Simulation summary

Q: What does r2SCAN+rVV10 give for a free-standing (-111) slab of monoclinic (P21/c) ZrO2 with 6 cation layers (2×1 cell, bare, doped with 1 Si for Zr per 89 Å² cell, dopants in the second cation layer) (remark: not checked against measurements)?
A: The Si dopant formation energy with α-cristobalite as the source and m-ZrO2 as the sink is 2.076 eV per Si and the doping-induced change in the vacuum level difference (dopant-side surface minus opposite surface) is -0.06 eV.